First-principles data

A Ga atom (bonded to 4 O; 3.55 Å from the defect) at an O vacancy (charge +2; the missing O was bonded to 3 Ga; nearest metals Ga at 1.7 Å, Ga at 2.1 Å, Ga at 2.8 Å, Ga at 3.1 Å and Ga at 3.6 Å) in amorphous form of Ga2O3 was studied in r²SCAN (remark: such values missed their lab check; a learned potential made the glass; includes a lasting rearrangement of the glass), where its quadrupole coupling C_Q of ⁷¹Ga equals 18.2 MHz and its field-gradient asymmetry η equals 0.78.
Within RPBE ΔSCF on r2SCAN+rVV10 geometries, a Cl atom (bonded to 4 Cu of the surface) of reacted SiH2Cl2 (split into ClH2Si (on Cu) and Cl (on Cu)) on adsorbate-free Cu (100) facet (coverage = 0.99/nm2) (remark: not checked against measurements; other products may be lower) is found to have a core-level Cl 2p3/2 binding-energy shift (relative to Cl bonded to Si in gaseous SiH2Cl2, after adding the adsorbate-free surface's work function) of -3.26 eV.